{"formula": "amorphous In-Ga oxide (In:Ga = 1:2)", "case": "O atom (bonded to 1 In and 2 Ga; 3.96 Å from the defect) at an O vacancy (charge +2; the missing O was bonded to 3 Ga; nearest metals Ga at 2.2 Å, Ga at 2.6 Å, Ga at 2.6 Å, Ga at 3.1 Å and Ga at 3.2 Å)", "xc": "HSE06 on r²SCAN geometries", "remark": "such values missed their lab check; a learned potential made the glass; includes a lasting rearrangement of the glass", "quadrupole coupling C_Q of ¹⁷O [MHz]": 5.14}